DFT results

Crystal, Symmetry, Method, Remark, Energy of mixing from CsCdBr3 and CsMgBr3 in the P63/mmc structure [meV/atom]
ordered CsMg0.5Cd0.5Br3, P-3m1, PW91, doubtful: it includes the strain energy of another functional's geometry, 1.669